{"compound": "Zr₄CO", "space_group": "Pnc2", "system": "neutral carbon vacancy, 24-atom supercell", "method": "DFT-r2SCAN", "mean radial displacement of the defect's first coordination shell (positive outward) [Å]": 0.047, "maximum atomic displacement in the host lattice [Å]": 0.082}
{"compound": "SnGa₄Zn₃Ca₂", "space_group": "P-4m2", "system": "neutral zinc vacancy (8-fold site), 30-atom supercell", "method": "DFT-r2SCAN", "mean radial displacement of the defect's first coordination shell (positive outward) [Å]": 0.013, "maximum atomic displacement in the host lattice [Å]": 0.128}
{"compound": "Al₆Ni₂CoRu₃", "space_group": "I4/mmm", "system": "neutral ruthenium on the aluminum site (8-fold site), 24-atom supercell", "method": "DFT-r2SCAN", "mean radial displacement of the defect's first coordination shell (positive outward) [Å]": 0.033, "maximum atomic displacement in the host lattice [Å]": 0.057}
{"compound": "TiIrCo6", "space_group": "P4/mmm", "system": "neutral Co-on-Ir antisite, 32-atom cell", "method": "DFT-r2SCAN", "remark": "doubtful", "mean radial displacement of the defect's first coordination shell (positive outward) [Å]": -0.043, "maximum atomic displacement in the host lattice [Å]": 0.045}
{"compound": "BaIrRhP2", "space_group": "I-4m2", "system": "neutral Ir-on-Rh antisite, 25-atom cell", "method": "DFT-r2SCAN", "mean radial displacement of the defect's first coordination shell (positive outward) [Å]": -0.007, "maximum atomic displacement in the host lattice [Å]": 0.009}
{"compound": "Pt₂RhRu₃", "space_group": "P3m1", "system": "neutral platinum on the ruthenium site (next to 3 Rh and 9 Ru), 54-atom supercell", "method": "DFT-r2SCAN", "mean radial displacement of the defect's first coordination shell (positive outward) [Å]": 0.031, "maximum atomic displacement in the host lattice [Å]": 0.038}
{"compound": "ZnAg₂Sr", "space_group": "R-3m", "system": "neutral zinc vacancy, 32-atom supercell", "method": "DFT-r2SCAN", "mean radial displacement of the defect's first coordination shell (positive outward) [Å]": -0.021, "maximum atomic displacement in the host lattice [Å]": 0.072}
{"compound": "V₃TaTe₈", "space_group": "P-6m2", "system": "neutral vanadium on the tellurium site (site 2 of 4), 36-atom supercell", "method": "rVV10", "mean radial displacement of the defect's first coordination shell (positive outward) [Å]": -0.252, "maximum atomic displacement in the host lattice [Å]": 0.253}